DFT results

PBEsol, harmonic run on ErMgF5 (Immm, no. 71) finished: lowest optical phonon at Γ (negative if imaginary) by PBEsol = 88 cm⁻¹, highest phonon at Γ without the LO shift by PBEsol = 505 cm⁻¹, lowest phonon among the waves that double the cell (negative if imaginary) by PBEsol = 32 cm⁻¹, most imaginary phonon (negative, or 0 if there is none) by PBEsol = 0 cm⁻¹, top of the phonon spectrum by PBEsol = 527 cm⁻¹, mean phonon frequency by PBEsol = 282 cm⁻¹
hybrid DFT (HSE06) run on Mg4Ni2TiO8 (I4/mmm, no. 139) finished: largest atomic moment = 1.68 μB, magnetisation = 0.00 T